DFT results

actinium scandium plutonium oxide AcScPuO6 in #163 | r2SCAN+U | nearest-neighbour Pu–O distance 2.06 Å | nearest-neighbour Sc–O distance 2.11 Å | nearest-neighbour Ac–O distance 2.55 Å
NbNiIrGa in I-4m2 | DFT-r2SCAN | nearest-neighbour Nb–Ir distance 2.68 Å | nearest-neighbour Nb–Ni distance 2.68 Å | nearest-neighbour Ni–Ga distance 2.68 Å